[r2SCAN] Si3Ge (space group P-4m2) in which C replaces 0.521% of the Si atoms (1.9×10²⁰ cm⁻³), ordered alloy, periodic array of neutral dopants, site beside 4 Si, at the undoped r2SCAN lattice, site symmetry -42m (remark: not checked against measurements; another form is close in energy, and other methods may prefer it): (Δa/a)/N_dopant = -8.46 Å^3, theoretical strain-induced band-gap shift (dopant lattice strain only) = -0.011 eV